1. FeCrS3 [R3c]: r²SCAN maximum atomic magnetic moment μ_max 3.52 μ_B, magnetization 0.00 T, ferromagnetic stabilization energy relative to the lowest competing magnetic order -132 meV per magnetic atom
2. tetragonal C₅CuFeN₆O [I4mm]: r²SCAN maximum atomic magnetic moment μ_max 0.73 μ_B, magnetization 0.00 T, ferromagnetic stabilization energy relative to the lowest competing magnetic order -1 meV per magnetic atom